Q: What does r2SCAN meta-GGA give for rhombohedral PtPdNi$_{2}$ in R$\bar{3}$m?
A: The enthalpy of formation is 0.06 eV/atom.

Task: estimate the r2SCAN meta-GGA result for tetragonal CaCu$_{2}$GeSe$_{4}$ in I$\bar{4}$2m.
Answer: enthalpy of formation -0.73 eV/atom

Task: estimate the DFT (PBEsol) result for orthorhombic IrAsTe in Pmn2$_{1}$.
Answer: enthalpy of formation -0.41 eV/atom

Task: estimate the PET-OMat-S (machine-learned potential) result for hexagonal TaAs in P6$_{3}$/mmc.
Answer: enthalpy of formation -0.41 eV/atom

Task: estimate the MACE-MPA-0 (machine-learned potential) result for monoclinic Mn$_{3}$Fe$_{9}$Co$_{2}$Ni in Cm.
Answer: enthalpy of formation 0.09 eV/atom

Task: estimate the r2SCAN meta-GGA result for helvite (Be$_{3}$Mn$_{4}$Si$_{3}$O$_{12}$S) (remark: not the ground state).
Answer: enthalpy of formation -2.61 eV/atom

Q: What does DFT (PBEsol) give for orthorhombic SrPtSbAs in Amm2?
A: The enthalpy of formation is -0.78 eV/atom.

Q: What does PET-OMat-S+D3(BJ) (machine-learned potential) give for monoclinic YSc$_{2}$H$_{3}$I$_{6}$ in Cm?
A: The enthalpy of formation is -1.34 eV/atom.

Q: What does r2SCAN meta-GGA give for tetragonal Ti$_{3}$Sb in I4/mcm?
A: The enthalpy of formation is -0.37 eV/atom.

Q: What does SevenNet-l3i5 (machine-learned potential) give for Pb5SSe4 in Immm?
A: The enthalpy of formation is -0.56 eV/atom.

Task: estimate the r²SCAN+D3(BJ) result for triclinic Al$_{2}$SnIBr$_{5}$ in P1.
Answer: enthalpy of formation -1.11 eV/atom

Q: What does DFT (PBEsol) give for monoclinic Y$_{6}$Co$_{3}$PdAu$_{2}$C$_{3}$ in C2/m?
A: The enthalpy of formation is -0.60 eV/atom.